DFT results

At the LDA level, a 2D sheet of SnCuO2 (P4mm) (2L) (remark: doubtful) shows a cleavage energy of 0.28 J/m2. According to GGA-PBE, neutral P_Sb in In4PAs2Sb (Pmm2) (32-atom simulation cell, with respect to the elemental phases) has a formation energy of -0.21 eV.